Computed values

| compound | case | method | remark | ¹⁷O quadrupole coupling C_Q (eQV_zz/h) [MHz] | electric-field-gradient (EFG) asymmetry η |
|---|---|---|---|---|---|
| am-InGaZnO<sub>4</sub> | O atom (bonded to 1 In and 3 Zn; 2.60 Å from the defect) at an O vacancy holding one H (charge -1; as H on metal; the missing O was bonded to 2 In and 2 Zn; nearest metals Zn at 1.6 Å, Zn at 2.2 Å, In at 2.3 Å, In at 2.6 Å and Zn at 3.1 Å) | r2SCAN | such values missed their lab check; a learned potential made the glass; it may ionize in a larger cell; metals trap two of the electrons, and in HSE06 such forms are almost never as stable as charge +1; includes a lasting rearrangement of the glass | 1.50 | 0.54 |